First-principles data

crystal	symmetry	functional	volume [A^3/atom]
BiInY6CO	#216	DFT (r2SCAN)	22.8